First-principles data

Formula & System & Method & Remark & Result \\
\hline
Ge(001)-(2×1):H & reaction Ge2H6(g) + H* → GeH3* + GeH4(g) (exchange with a surface group; the molecule's Ge atom gives one of its own H atoms to the leaving group, and takes the surface's) at a surface Ge atom, 2.56 nm² cell & RPBE//r²SCAN+rVV10 & not checked against measurements & adsorption energy prior to reaction, negative for binding 0.38 eV; reaction energy after desorption of the gaseous product, relative to the separated reactants -0.11 eV; product-complex energy relative to the separated reactants (products adsorbed, not yet desorbed) 0.08 eV; E_des of the gaseous product -0.19 eV \\
OH-covered wurtzite ZnO(0001) with 5.6 bridging OH groups per nm² & reaction O-H* + ZnEt2 → O-ZnEt* + C2H6 (first ligand exchange), 1.08 nm² cell & ωB97M-V//r²SCAN+rVV10 & not checked against measurements; the polar slab has an unscreened field & adsorption energy prior to reaction, negative for binding -1.34 eV; reaction energy ΔE, separated reactants → separated products, at the most favorable site found -1.39 eV; product-complex energy relative to the separated reactants (products adsorbed, not yet desorbed) -1.80 eV \\